First-principles data

- ZrCuGa (Pnma), (010) surface, 6.2 Å film: GAM (remark: doubtful: it includes the strain energy of another functional's geometry) surface energy 1.84 J/m²
- Hf<sub>3</sub>Cr<sub>2</sub>N<sub>5</sub> (#139), (0 0 1) surface, 10.9 Å film: DFT-PBEsol surface energy 1.06 J/m²
- ordered Hf<sub>0.5</sub>Zr<sub>0.5</sub>N (#194), (11-20) surface, 7.9 Å film: DFT-PBEsol surface energy 2.85 J/m²
- In2Al2PSb3 (Cm), (010) surface, 4.4 Å film: BEEF-vdW (remark: doubtful: it includes the strain energy of another functional's geometry) surface energy 0.42 J/m²